Calculated properties

r2SCAN+U predicts that VSiO3 (R-3) has a density ρ of 4.61 g/cm^3.